First-principles data

the gas-phase reaction TiCl3(OiPr) → TiHCl3 + Me2CO was studied in PBE0-D3(BJ) (remark: a structure keeps a stray imaginary mode), where its magnitude of the transition state's imaginary frequency equals 98 cm-1, its C-H distance in the transition state (breaking bond) equals 2.307 Å, its Ti-O distance in the transition state (breaking bond) equals 2.093 Å and its Ti-H distance in the transition state (forming bond) equals 1.688 Å.
the gas-phase reaction Ir(EtCp)(chd) + H2 → IrH(chd) + EtCpH (chd: 1,3-cyclohexadiene) was studied in PBE0-D3(BJ), where its magnitude of the transition state's imaginary frequency equals 620 cm-1, its H-H distance in the transition state (breaking bond) equals 1.933 Å, its Ir-C distance in the transition state (breaking bond) equals 2.408 Å, its C-H distance in the transition state (forming bond) equals 1.714 Å and its Ir-H distance in the transition state (forming bond) equals 1.583 Å.
the gas-phase reaction Rh(allyl)(C2H4)2 + NH3 → Rh(NH2)(C2H4)2 + propene was studied in PBE0-D3(BJ), where its magnitude of the transition state's imaginary frequency equals 1090 cm-1, its N-H distance in the transition state (breaking bond) equals 1.438 Å, its Rh-C distance in the transition state (breaking bond) equals 3.480 Å, its C-H distance in the transition state (forming bond) equals 1.284 Å and its Rh-N distance in the transition state (forming bond) equals 2.039 Å.
the gas-phase reaction In(OMe)3 + NH3 → In(NH2)(OMe)2 + MeOH was studied in PBE0-D3(BJ), where its magnitude of the transition state's imaginary frequency equals 1053 cm-1, its N-H distance in the transition state (breaking bond) equals 1.324 Å, its In-O distance in the transition state (breaking bond) equals 2.190 Å, its O-H distance in the transition state (forming bond) equals 1.193 Å and its In-N distance in the transition state (forming bond) equals 2.159 Å.
the gas-phase reaction GeH3(NMe2) → GeH4 + MeN=CH2 was studied in PBE0-D3(BJ), where its magnitude of the transition state's imaginary frequency equals 1032 cm-1, its C-H distance in the transition state (breaking bond) equals 1.399 Å, its Ge-N distance in the transition state (breaking bond) equals 2.250 Å and its Ge-H distance in the transition state (forming bond) equals 1.756 Å.
Within PBE0-D3(BJ), the gas-phase reaction TaEt5 + NH3 → TaEt4(NH2) + C2H6 is found to have a magnitude of the transition state's imaginary frequency of 1318 cm-1, a N-H distance in the transition state (breaking bond) of 1.291 Å, a Ta-C distance in the transition state (breaking bond) of 2.478 Å, a C-H distance in the transition state (forming bond) of 1.412 Å and a Ta-N distance in the transition state (forming bond) of 2.186 Å.
Within PBE0-D3(BJ), the gas-phase reaction SiCl3(NEtMe) → SiHCl3 + MeN=CHMe is found to have a magnitude of the transition state's imaginary frequency of 651 cm-1, a C-H distance in the transition state (breaking bond) of 1.844 Å, a Si-N distance in the transition state (breaking bond) of 1.813 Å and a Si-H distance in the transition state (forming bond) of 1.613 Å.
the gas-phase reaction Zn(OtBu)2 → Zn(OH)(OtBu) + Me2C=CH2 was studied in PBE0-D3(BJ), where its magnitude of the transition state's imaginary frequency equals 1802 cm-1, its C-H distance in the transition state (breaking bond) equals 1.349 Å, its O-C distance in the transition state (breaking bond) equals 1.951 Å and its O-H distance in the transition state (forming bond) equals 1.273 Å.